Calculated properties

## CGePbSi (P3m1), (11-20) face, film thickness 5.7 Å
PBEsol results
average DOS within approximately ±0.2 eV of the Fermi level: 0.393 states/eV per atom

## CNbTi (P3m1), (11-20) face, film thickness 7.6 Å
PBE results
average DOS within approximately ±0.2 eV of the Fermi level: 0.819 states/eV per atom

## C₂HfTa (R-3m), (11-20) face, film thickness 4.8 Å
PBE results
remark: doubtful
average DOS within approximately ±0.2 eV of the Fermi level: 0.479 states/eV per atom

## TaNbSe8 (P422), (100) surface, 5.9 Å film
PBE results
average DOS within approximately ±0.2 eV of the Fermi level: 0.363 states/eV per atom

## CaF2-type cobalt disilicide, (111) face, film thickness 18.6 Å
LDA results
average DOS within approximately ±0.2 eV of the Fermi level: 0.487 states/eV per atom

## AgCu₂Sn (Cmcm), (001) face, film thickness 8.8 Å
LDA results
average DOS within approximately ±0.2 eV of the Fermi level: 0.303 states/eV per atom

## CdI2-type iron diiodide, sheet, 1L
r²SCAN results
average DOS within approximately ±0.2 eV of the Fermi level: 0.978 states/eV per atom
spin polarisation near the Fermi level: -100 %
largest local spin magnetic moment μ_spin: 3.570 μB

## AgIn, (100) film, about 7 Å thick (on the ordered crystal's own axes), with Sn for the outermost In
PBE results
average DOS within approximately ±0.2 eV of the Fermi level: 0.578 states/eV per atom

## rock-salt scandium monobismuthide, (110) face, film thickness 8.4 Å
PBEsol results
average DOS within approximately ±0.2 eV of the Fermi level: 0.403 states/eV per atom

## NbS₃SeW (Cm)
LDA results
average DOS within approximately ±0.2 eV of the Fermi level: 0.458 states/eV per atom

## MoTi (Cmmm)
PBEsol results
average DOS within approximately ±0.2 eV of the Fermi level: 1.145 states/eV per atom
mean Fermi velocity ⟨vF⟩: 4.627 10⁵ m/s

## As₂CoFe (Pmn2₁), (010) face, film thickness 10.4 Å
PBE results
remark: doubtful
average DOS within approximately ±0.2 eV of the Fermi level: 0.953 states/eV per atom